DFT results

compound & space group & system & functional & remark & result \\
\hline
c-Si & - & O$_{\mathrm{i}}$–N$_{\mathrm{i}}$, charge -1, Cs symmetry, local vibrational mode: the highest of 5, an asymmetric Si-O-Si stretch & PBEsol at r2SCAN's lattice & - & harmonic vibrational frequency (64-site supercell, single k-point) 974 cm-1 \\
alpha-quartz SiO2 & P3221 & B on Si's site next to interstitial Cu, charge +1, C1 symmetry, local vibrational mode: the 2nd highest of 3, mostly of atoms other than the defect's B, in a phonon gap & r²SCAN & its lab check passed, but had no case like this & ν$_{harm}$ 958 cm-1; harmonic wavenumber ν̃ after ¹¹B → ¹⁰B isotope substitution of the defect boron atom 962 cm-1 \\
OH-terminated α-Al$_{2}$O$_{3}$(0001) with 15.3 bridging OH nm⁻² & - & band of the C-C stretch of CH3 bonded to C (one mode per cell) at the reacting site after the step O-H* + Hf(MeCp)2Me(OMe) → O-Hf(MeCp)2(OMe)* + CH4, 1.4 nm² cell & r2SCAN+rVV10 & such values missed their lab check in r2SCAN+rVV10; the product may have lower forms & ν̃_harm 644 cm-1; ω$_{harm}$ (D in place of H) 584 cm-1 \\
β-Si$_{3}$N$_{4}$(0001) functionalized with NH$_{2}$ at 6.0/nm² and NH at 6.0/nm² & - & band of the C-H stretch of CH3 bonded to N (mixed with the symmetric C-H stretch of CH3 bonded to N; the 3rd highest in wavenumber of 3 such; 2 modes per cell) at the reacting site after the step N-H* + Hf(NMe2)4 → N-Hf(NMe2)3* + HNMe2, 1.5 nm² cell & GGA-PBEsol & such values missed their lab check in r2SCAN+rVV10; the product may have lower forms & intensity-weighted centroid of the harmonic frequencies 2820 cm-1 \\
hydroxylated m-HfO$_{2}$(001) with 7.6 bridging OH/nm² & - & band of the umbrella of CH3 bonded to Si (3 modes per cell) at the reacting site after the step O-H* + SiMe3(NMe2) → O-SiMe3* + HNMe2, 1.1 nm² cell & r2SCAN+rVV10 & such values missed their lab check in r2SCAN+rVV10; the product may have lower forms & intensity-weighted centroid of the harmonic frequencies 1254 cm-1; ω$_{harm}$ (D in place of H) 1001 cm-1 \\
(2×1)-reconstructed Ge(001) with all other surface sites left bare & - & band of the Ge-H stretch of GeH bonded to three Ge (one mode per cell) at the reacting site before the step I* + H* → HI(g) (at facing atoms of two dimer rows (Ge-I and Ge-H)), 2.6 nm² cell & r2SCAN+rVV10 & - & ν̃_harm 2084 cm-1; Morse-corrected vibrational frequency 2003 cm-1; ω$_{harm}$ (D in place of H) 1484 cm-1 \\
ordered Hf$_{0.5}$Zr$_{0.5}$O$_{2}$ & Pc & C$_{\mathrm{O}}$–C$_{\mathrm{O}}$, polar orthorhombic phase, Hf and Zr in alternate (001) planes, charge +2, at a 3-fold site of O, C1 symmetry, local vibrational mode: the only one, mainly a stretch of C-C & HSE06 at r2SCAN's lattice & its lab check passed, but had no case like this & ν$_{harm}$ 1948 cm-1 \\